First-principles data

Compound & Symmetry & System & lab value & Theory & Remark & Surface energy [J/m²] \\
\hline
Ga$_2$Al$_2$Sb$_3$As & R3m & (11$\bar{2}$0) facet, slab thickness = 10.8 Å & - & r2SCAN+D4 & doubtful: it includes the strain energy of another functional's geometry & 0.67 \\
corundum-type In$_2$S$_3$ & - & (0001) facet, slab thickness = 6.0 Å & - & DFT (LDA) & doubtful: it includes the strain energy of another functional's geometry & 0.42 \\
CuPt-ordered AlGaAs$_2$ & - & (11$\bar{2}$0) facet, slab thickness = 10.0 Å & - & RPBE+D3 & doubtful: it includes the strain energy of another functional's geometry & 0.87 \\
PdSe & P6$_3$/mmc & (11$\bar{2}$0) facet, slab thickness = 7.6 Å & - & r2SCAN+rVV10 & doubtful: it includes the strain energy of another functional's geometry & 0.76 \\
Pd$_2$GeSi & Pmn2$_1$ & (100) facet, slab thickness = 3.5 Å & - & PET-OMAD-S (machine-learned potential) & - & 1.29 \\
Cd$_2$Zn$_3$S$_5$ & R3m & (11$\bar{2}$0) facet, slab thickness = 6.0 Å & - & DFT-PBE & - & 0.35 \\
NiO$_2$ & I4/m & (110) facet, slab thickness = 6.7 Å & - & DFT-PBEsol & - & 0.81 \\
Ti2GeSi3 & P2/c & (001) surface, 8.6 Å film & - & DFT-PBE & doubtful: it includes the strain energy of another functional's geometry & 1.72 \\
rock-salt ZnO & Fm-3m & (110) surface, 4.6 Å film & - & DFT (LDA) & doubtful: it includes the strain energy of another functional's geometry & 2.02 \\
Mn$_2$PdNi & P4/mmm & (110) facet, slab thickness = 4.1 Å & - & vdW-DF-C09 & doubtful: it includes the strain energy of another functional's geometry & 2.28 \\
beta-Lu$_2$Si$_2$O$_7$ & - & (110) facet, slab thickness = 5.3 Å & - & AM05 & doubtful: it includes the strain energy of another functional's geometry & 1.22 \\
zinc-blende CdSe & F$\bar{4}$3m & (110) facet, slab thickness = 11.0 Å & - & DFT-PBE & - & 0.28 \\
NbPt$_2$ & Immm & (110) facet, slab thickness = 9.1 Å & - & DFT-r2SCAN & doubtful: it includes the strain energy of another functional's geometry & 1.91 \\
SiC & P6$_3$/mmc & (10$\bar{1}$0) facet, slab thickness = 4.9 Å & SiC (phase not stated): mean surface energy 2.8 J/m² (ceramic) & DFT-PBEsol & - & 2.92 \\
CoPdGeSi & P21 & (001) surface, 14.1 Å film & - & MACE-MPA-0 (machine-learned potential) & - & 0.99 \\
TiCrO$_4$ & Pmn2$_1$ & (100) facet, slab thickness = 7.3 Å & - & WC & doubtful: it includes the strain energy of another functional's geometry & 1.37 \\
Cs$_2$CaZnBr$_6$ & Fm$\bar{3}$m & (110) facet, slab thickness = 15.7 Å & - & PET-OMat-S (machine-learned potential) & - & 0.16 \\
rock-salt ZrC & Fm-3m & (110) surface, 8.3 Å film & ZrC (Fm-3m): mean surface energy 0.9 J/m² & DFT-r2SCAN & - & 3.48 \\
rock-salt ScBi & Fm$\bar{3}$m & (110) facet, slab thickness = 12.6 Å & - & PET-OMAD-S (machine-learned potential) & - & 0.99 \\
L12 AuCu$_3$ & - & (111) facet, slab thickness = 4.3 Å & - & DFT-PBE & doubtful: it includes the strain energy of another functional's geometry & 1.02 \\
In$_2$AlNP$_2$ & P3m1 & (11$\bar{2}$0) facet, slab thickness = 7.7 Å & - & DFT (LDA) & doubtful: it includes the strain energy of another functional's geometry & 0.82 \\
SnGeN$_2$ & Ima2 & (010) facet, slab thickness = 7.7 Å & - & MACE-MPA-0 (machine-learned potential) & - & 0.72 \\
Te$_2$GeO$_6$ & P2$_1$/c & (010) facet, slab thickness = 10.3 Å & - & PBE+D3 & doubtful: it includes the strain energy of another functional's geometry & 0.95 \\
Cd$_3$Hg$_2$S$_4$Se & R3m & (11$\bar{2}$0) facet, slab thickness = 6.4 Å & - & DFT-PBE & - & 0.28 \\